Simulation summary

compound	symmetry	case	theory	remark	result
Cr2TaHfC4	P2/m	-	PBEsol	not the ground state	electronic DOS in a window of about ±0.2 eV centered on the Fermi energy 0.679 states/eV per atom; degree of spin polarisation around EF 47.43 %; VRH shear modulus G 170.6 GPa; VRH Young's modulus 421.0 GPa; max. atomic spin moment ms 1.522 Bohr magnetons; ν_VRH 0.234
BeHg3Te4	I-42m	-	HSE06	-	formation energy -0.3 eV per atom
Ga3AlSe2S2	P3m1	+2.4% uniaxial strain along [1-100], other dimensions held	HSE06+D3	-	theoretical electronic band gap 2.1 eV
Mg3Zn3S2Se4	P3m1	at 4 GPa	PBEsol	-	average electron effective mass 0.16 mₑ
Sn5C4O	Immm	+3% biaxial strain in the (001) plane	r2SCAN	-	distance from C to its farthest first-shell neighbor 2.513 Å; (001) out-of-plane strain -1.479 %
LiK4RbAs2	R-3m	-	MACE-MPA-0 (machine-learned potential)	-	formation energy -0.4 eV per atom
Sn2Cu5Ni	Pmm2	-	r2SCAN	-	density 9.276 g/cm3; mean nearest-neighbour (NN) spacing 2.604 Å; unit cell dimension a 4.299 Å; cell length b 5.392 Å; c 4.741 Å; average distance from the Ni site to its 12 nearest neighbors 2.680 Å
C8H6Te2	P21/c	at 2 GPa	PBE0-1/3	-	theoretical electronic band gap 3.5 eV